Task: estimate the r²SCAN result for Al2O3 in R-3c (corundum-type structure, in shear on (01-12) along [0-111], other stresses relaxed).
Answer: length of the most stretched Al–O bond at 17.5% shear strain 2.147 Å, length of the most stretched Al–O bond at 18.4% shear strain 2.194 Å, length of the most stretched Al–O bond at 18.8% shear strain 2.235 Å, length of the most stretched Al–O bond at 19.2% shear strain 2.595 Å and length of the most stretched Al–O bond at 21% shear strain 2.827 Å